Computed values

Formula & Space group & Method & Result \\
\hline
VPbNaF$_6$ & P$\bar{3}$1c & r2SCAN+U & effective density of valence states at 300 K 2.1e+20 per cm³; distance to the next valence band of its spin 0.02 eV; distance to the valence top of the other spin 2.11 eV \\
InMgAs & R$\bar{3}$m & r2SCAN+rVV10 & volume 25.0 Å³/atom \\
Pt2Cu5Zn & Pbam & r²SCAN & colour CIELAB (L*) 84; colour CIELAB (a*) 2; colour CIELAB (b*) 4; colour CIELAB (C*) 5 \\
EuLaLiS$_3$ & C2/m & r²SCAN & field gradient Vzz (Li) -0.12 ×10²¹ V/m²; field gradient's asymmetry (Li) 0.21; quadrupole coupling size (Li) 0.117 MHz; highest NQR line (Li) 0.059 MHz; field gradient Vzz (La) -0.77 ×10²¹ V/m²; field gradient's asymmetry (La) 0.71 \\
silver potassium carbonate (KAgCO$_3$) & Pcca & r²SCAN & mean Bader charge (K) 0.88 e; mean Bader charge (Ag) 0.57 e; mean Bader charge (C) 2.33 e; mean Bader charge (O) -1.26 e \\
InBa$_2$TeO$_6$ & Fm$\bar{3}$m & r²SCAN & mean interband ε2 from 800 to 2500 nm 0.60 \\
In$_3$La$_2$Sr & P4/mmm & r²SCAN & width of hyperbolic range 0.00 eV; mean interband ε2 from 800 to 2500 nm 35 \\
HgN$_2$Br$_2$ & C2/m & r2SCAN+rVV10 & mean Bader charge (Hg) 0.72 e; mean Bader charge (N) -0.01 e; mean Bader charge (Br) -0.35 e \\
K2PbRh2O6 & C2/m & r2SCAN shifted to the HSE06 gap & refractive index at 589 nm (perpendicular to the ab plane) 2.04; refractive index at 589 nm (along a) 2.91; refractive index at 589 nm (along b) 2.94 \\
TiMgSiO$_5$ & Cc & r²SCAN & quadrupole coupling size (Ti) 35.1 MHz; highest NQR line (Ti) 7.01 MHz; field gradient Vzz (Si) -1.19 ×10²¹ V/m²; field gradient's asymmetry (Si) 0.83 \\
SnCdMgF$_6$ & P312 & r²SCAN & electrons per atom (filled shells, Cd 4d) 9.9; band centre from the valence band top (filled shells, Cd 4d) -6.84 eV; electrons per atom (filled shells, Sn 5s) 1.9; band centre from the valence band top (filled shells, Sn 5s) -3.08 eV; electrons per atom (filled shells, Sn 5p) 0.6; band centre from the valence band top (filled shells, Sn 5p) -4.54 eV \\
Al$_4$Pd$_4$La$_3$ & I$\bar{4}$3m & r²SCAN & wavelength (dip in reflectance) 400 nm; reflectance (dip in reflectance) 39 % \\
CrInSe$_3$ & Cmc2$_1$ & r2SCAN+rVV10 & mean electron mass 10.00 m_e \\
Sc2GaSi2 & P4/mbm & r²SCAN & states at the Fermi level per eV per atom of its element (Sc 3d) 0.42; states at the Fermi level per eV per atom of its element (Ga 4s) 0.10; states at the Fermi level per eV per atom of its element (Ga 4p) 0.097; states at the Fermi level per eV per atom of its element (Si 3p) 0.13 \\
Ga$_2$Pt$_2$La & I4/mmm & r²SCAN & resistivity times mean free path along worst axis 23.4 ×10⁻¹⁶ Ω m² \\
Pu$_3$TeCl$_7$ & P3m1 & r2SCAN+rVV10 & electron mass (in the ab plane) 26 m_e; electron mass (along c) 41 m_e \\